Simulation summary

amorphous Ga-Zn-O with Ga:Zn = 1:2, O atom (bonded to 4 Zn; 3.38 Å from the defect) at interstitial H (charge -1; as a hydroxyl; nearest metals Zn at 2.4 Å, Zn at 2.6 Å, Zn at 2.6 Å, Zn at 2.6 Å and Zn at 2.7 Å)
functional: r2SCAN meta-GGA
remark: such values missed their lab check; a learned potential made the glass; metals trap two of the electrons, and in HSE06 such forms are almost never as stable as charge +1; includes a lasting rearrangement of the glass
quadrupole coupling C_Q of ¹⁷O: 1.09 MHz
field-gradient asymmetry η: 0.87

hydroxylated monoclinic ZrO2(-111), with 4.5 bridging OH per nm², C atom (bonded to 3 H and C; one of 2 alike) of intact adsorbed acetone, coverage 0.75 per nm²
functional: HSE06 ΔSCF on r2SCAN+rVV10 geometries
remark: not checked against measurements; a bond of the surface opens
core-level C 1s binding-energy shift (relative to C bonded to 3 H and C in gaseous acetone): -1.55 eV

Si on Ga's site in free-standing monolayer GaTe
functional: dielectric-dependent range-separated hybrid r2SCAN
remark: such values missed their lab check
transition level above valence band (+1/0): 1.95 eV
transition level below conduction band (+1/0): 0.89 eV
transition level relative to the vacuum level (+1/0): -4.14 eV
transition level above valence band (0/-1): 2.33 eV
transition level below conduction band (0/-1): 0.50 eV
transition level relative to the vacuum level (0/-1): -3.75 eV

BSG (Si30B8O72, B:Si = 4:15), reaction B-O + H2 → B-H + H-O of one molecule with one B-O bond, one typical site, d(B–O) = 1.37 Å, ∠B–O–Si = 118°, attacked B coordination 3 O, leaving O coordination 1 B + 1 Si
functional: PBE0-D3(BJ) on r2SCAN+rVV10 geometries
remark: the same calculation in r2SCAN+rVV10 missed its lab check on reaction energies; the glass is a bond-switching model; the attacked bond doesn't fully break
reaction energy (from the free gas and the empty glass, negative if favourable): 0.91 eV

V_As near the Al0.25Ga0.75As/GaAs(001) interface, with the Al0.25Ga0.75As pseudomorphic, 2.1 Å into Al0.25Ga0.75As from interface no. 1, site having 1 Al and 3 Ga atoms as bonding partners
functional: TASK
remark: one site in one model; not converged with the cell's size; the same calculation in HSE06 missed its lab check
effective correlation energy U (charge 0): -0.03 eV
effective correlation energy U (charge -1): 0.54 eV
effective correlation energy U (charge -2): -0.04 eV

elementary step SiH2I2* → SiH2I* + I* on NiSi(111) (Ni/Si termination) precovered with 5.2 I nm⁻², supercell area of 1.16 nm²
functional: harmonic transition-state theory on rev-vdW-DF2
remark: this method missed its lab check on clean surfaces' barriers; the surface itself rearranges
log10 of the reaction probability per collision from the gas (300 °C, if the layer doesn't block it): -14.5

diamond cubic Si (space group Fd-3m), Te on Si's site next to Te on Si's site, charge +1, spin 1/2, about C3v symmetry, nucleus: Te with 3 Si at 2.57 Å, part of the defect, 4.18 Å from the atom with the most spin
functional: PBEsol on HSE06 geometries
remark: probably depends on the cell's size; the isotropic part lacks core polarization; in a test radical the isotropic part was over 25% off the all-electron value
isotropic ¹²⁵Te hyperfine coupling a: -216 MHz
axial ¹²⁵Te hyperfine coupling b (A∥ = a + 2b): -5.95 MHz

titanium(III) nitride (TiN) (space group Fm-3m), (100) cleavage through a layer of substitutional O on N sites, areal density of O 2.79 per nm² (1 every 4 planar primitive cells), neutral cell, future cleavage plane between layers 2.12 Å apart with Ti and N outermost on each face, O sheet in the bulk before fracture
functional: r2SCAN meta-GGA
Bader charge of O: -1.45 e
shortest O-Ti distance: 2.21 Å
expansion normal to the sheet: 0.04 Å

wurtzite aluminium nitride, B-N pair (B_Al–N_i), charge 0, spin 1/2, about Cs symmetry, nucleus: N with 1 B at 1.64 Å and 3 Al at 1.91 to 1.95 Å, 2.59 Å from the atom with the most spin, mean of 2 alike
functional: r2SCAN on HSE06 geometries
remark: in a test radical the isotropic part was over 25% off the all-electron value
isotropic ¹⁴N hyperfine coupling a: 7.37 MHz
axial ¹⁴N hyperfine coupling b (A∥ = a + 2b): 1.52 MHz

interstitial H in amorphous In-W-Zn oxide (In:W:Zn = 3:1:2)
functional: HISS
remark: a learned potential made the glass; not checked against measurements; in r2SCAN it would probably ionise first at some sites
standard deviation over sites of the lowest single-hop barrier (charge -1, H moves among the metals): 0.39 eV

interstitial hydrogen in amorphous Ga2O3, 180-atom cell, configuration 4
functional: r2SCAN + transition-state theory
remark: a learned potential made the glass; the activation energy is too high, to judge by measurements
log10 of the defect's diffusivity in cm²/s (charge +1, at 100 °C): -16.1
log10 of the defect's diffusivity in cm²/s (charge +1, at 200 °C): -13.1
log10 of the defect's diffusivity in cm²/s (charge +1, at 300 °C): -11.2

amorphous In-Zn-O with In:Zn = 1:5, 12 O atoms (those within 4 Å of the defect) at an O vacancy (charge +2; the missing O was bonded to 3 In and 1 Zn; nearest metals In at 2.3 Å, In at 2.4 Å, In at 2.7 Å, Zn at 2.8 Å and Zn at 3.2 Å)
functional: r2SCAN meta-GGA
remark: not checked against measurements; a learned potential made the glass; without the cell's charged background, about 0.2 eV higher per unit of positive charge
mean initial-state O 1s binding-energy shift (relative to the same atoms without the defect): 0.22 eV